{"compound": "Al18GeMgMo9Zn7", "space_group": "P1", "method": "OFR2", "E_form [eV atom⁻¹]": -0.25}
{"compound": "Be4AlSi2C4N", "space_group": "P3m1", "method": "r2SCAN meta-GGA", "E_form [eV atom⁻¹]": -0.45}
{"compound": "ordered Ba4.5Ca1.5La2Fe4O15(01-1) surface", "space_group": "P1", "method": "r²SCAN+U", "remark": "may be polar", "specific surface energy [J/m²]": 1.08}
{"compound": "Hg2O7Ta2 pyrochlore", "method": "r²SCANh", "calculated energy band gap [eV]": 1.89, "lab value": "band gap = 1.8 eV (n-type electrode)"}
{"compound": "Ge2O9Sb2", "space_group": "C2/c", "method": "r2SCAN meta-GGA", "crystal density [g cm⁻³]": 6.51, "energy relative to competing phases [meV per atom]": 33, "atomisation energy per atom [eV atom⁻¹]": 4.52}
{"compound": "LaMgO6TlW", "space_group": "P21/m", "method": "HSE06 hybrid DFT", "total magnetic moment per atom [μ_B/atom]": 0.00}
{"compound": "Ga2Nb5O10(100) surface", "space_group": "Amm2", "method": "r2SCAN meta-GGA", "IP [eV]": 5.16}
{"compound": "Ba2Sr6LaAsS8", "space_group": "P42/mnm", "method": "r²SCAN+rVV10", "E_form [eV atom⁻¹]": -2.36}
{"compound": "Ta3B2", "space_group": "P4/mbm", "method": "r2SCAN meta-GGA", "total magnetic moment per atom [μ_B/atom]": 0.00}
{"compound": "thortveitite-type Ge2In2O7", "method": "HSE06 hybrid DFT", "calculated energy band gap [eV]": 3.86, "lab value": "band gap = 4.43 eV"}
{"compound": "Hg2PaPd5", "space_group": "P4/mmm", "method": "r2SCAN meta-GGA", "total magnetic moment per atom [μ_B/atom]": 0.00}
{"compound": "Na2O9Si4", "space_group": "P-421m", "method": "r²SCAN+rVV10", "E_form [eV atom⁻¹]": -2.79}
{"compound": "KSc28As24Te8", "space_group": "P-3m1", "method": "r²SCAN+rVV10", "average volume per atom [A^3/atom]": 23.7}
{"compound": "Mg4MnRh6P6", "space_group": "Im-3m", "method": "r2SCAN meta-GGA", "average volume per atom [A^3/atom]": 14.8}
{"compound": "Mg7Y2", "space_group": "R3m", "method": "r2SCAN meta-GGA", "E_form [eV atom⁻¹]": 0.00}
{"compound": "Sc6Rh8Pb3", "space_group": "P4/mmm", "method": "r2SCAN meta-GGA", "average volume per atom [A^3/atom]": 18.0}